Task: estimate the DFT-PBEsol result for Pr2CuGa3 (P3m1).
Answer: mass density 7.20 g/cc, energy relative to the most stable decomposition products 22 meV atom⁻¹ and total DOS at the Fermi energy 0.46 per eV per atom

Q: What does DFT-r2SCAN give for Li4ZrTiN4 (P-3m1)?
A: The mass density is 3.92 g/cc, the energy relative to the most stable decomposition products is 39 meV atom⁻¹ and the cohesive energy Ec is 4.83 eV/atom.

Q: What does r2SCAN+rVV10 give for ThCr2Si2C (P4/mmm)?
A: The mass density is 7.78 g/cc, the energy relative to the most stable decomposition products is 6 meV atom⁻¹, the cohesive energy Ec is 5.67 eV/atom and the total DOS at the Fermi energy is 0.56 per eV per atom.

Q: What does DFT-r2SCAN give for Y4GaSe3 (R-3m) (spin polarisation off)?
A: The mass density is 5.63 g/cc and the total DOS at the Fermi energy is 0.406 per eV per atom.

Task: estimate the DFT-r2SCAN result for BiMgSe2I (C2/m).
Answer: mass density 5.99 g/cc, energy relative to the most stable decomposition products 2 meV atom⁻¹ and cohesive energy Ec 2.95 eV/atom

Q: What does DFT-r2SCAN give for CuV2O6 (P-1)?
A: The mass density is 3.93 g/cc, the energy relative to the most stable decomposition products is -6 meV atom⁻¹ and the cohesive energy Ec is 5.49 eV/atom.

Task: estimate the r2SCAN+rVV10 result for MgNi7C32O32 (R3) (spin polarisation off).
Answer: mass density 1.94 g/cc and cohesive energy Ec 5.80 eV/atom

Task: estimate the DFT-r2SCAN result for Ge3Te4 (R-3m).
Answer: mass density 6.16 g/cc, energy relative to the most stable decomposition products 47 meV atom⁻¹, cohesive energy Ec 2.97 eV/atom and total DOS at the Fermi energy 0.62 per eV per atom